Calculated properties

| compound | space group | system | functional | remark | result | lab value |
|---|---|---|---|---|---|---|
| Ba8Sb4H2O | I4/mmm, tetragonal | - | r2SCAN+rVV10 | - | G 23 GPa; Young's modulus 56 GPa | - |
| Sr2Sn | Pnma, orthorhombic | - | r²SCAN | - | ρ_calc 4.25 g/cm^3; energy relative to the most stable decomposition products -65 meV atom⁻¹; cohesive energy E_c 3.04 eV per atom | density 4.29 g/cm³ (NiSiTi type, X-ray diffraction) |
| Ba12Si3O5 | Ia-3d, cubic | (100) slab | r²SCAN | - | r2SCAN molecular adsorption energy of H2 -0.18 eV | - |
| Tl2ThTe3 | P21/m | (101) surface | r2SCAN+rVV10 | perhaps lowered by a distortion | surface energy per unit area 0.34 J/m2 | - |
| tetragonal zinc phosphide | - | - | r2SCAN+rVV10 | - | formation energy -0.26 eV per atom | formation enthalpy -39.5 kcal/mol (tetragonal, 298 K, from red phosphorus) |
| SmZrPt6 | Fm-3m | (111) surface, slab: large | r²SCAN | - | ΔE_ads(OH) at the r²SCAN level -0.90 eV; ΔE_ads(OOH) at the r²SCAN level 2.53 eV; adsorption energy of OH relative to that of OOH at the r²SCAN level -3.424 eV | - |
| InGa3N4 | P-43m | - | HSE | - | electron complexity factor (HSE06) 1; effective mass m* of electrons along the axis of smallest mass from the HSE06 hybrid functional 0.17 m_0; HSE06 conduction-band effective mass in the heavy-mass direction 0.17 m_0; minimum vertical separation between the two lowest conduction bands near the CBM (HSE06) 2.13 eV; assured Fermi surface complexity factor for electrons from HSE06 1; assured DOS mass m_d* for electrons from HSE06 0.16 m_0 | - |
| Ag8Zn4Sc3NbF28 | P1, triclinic | - | r²SCAN | - | V/N 13.8 Å³ per atom | - |
| AgCd3InS5 | P1, triclinic | - | r2SCAN+rVV10 | - | formation energy -0.69 eV per atom | - |
| rock-salt indium antimonide | - | (110) slab | r2SCAN+rVV10 | - | work function Φ 4.48 eV | InSb (F-43m): work function 4.75 eV (single crystal, (110) face, n-type) |
| NiAs-type platinum monobismuthide | - | - | r²SCAN | - | compression modulus 119 GPa | - |
| ordered Cd0.5Zn0.5O | I-42d, tetragonal | - | HSE | - | calculated smallest valence-to-conduction band separation at the same k-point 1.45 eV; calculated E_gap with SO coupling 1.45 eV | - |
| YInS3 | P21/m | (001) surface | r²SCAN | - | E_vac − E_VBM 6.90 eV | - |
| LiCaSb | Pnma, orthorhombic | - | r2SCAN+rVV10 | - | formation energy -1.11 eV per atom | - |
| Sr3Ga2O6 | R-3, rhombohedral | (0001) slab | r2SCAN+rVV10 | - | surface energy per unit area 1.08 J/m2 | - |
| ordered In0.5Ga0.5O | R-3m, rhombohedral | (0001) slab | r²SCAN | - | surface energy per unit area 0.54 J/m2 | - |